DFT results

Within r²SCAN with HSE06 band edges, Bi_{P} in Ga3AlP4 (space group #215) (ordered alloy, under the most favorable growth conditions for the defect, Δμ_Bi = -0.05 eV and Δμ_P = -1.05 eV relative to the elemental phases) (remark: the defect may not keep this charge in a larger cell; not checked against measurements) is found to have a formation energy (charge +2, Fermi level at VBM) of 1.68 eV and a formation energy (charge +1, Fermi level at VBM) of 1.29 eV.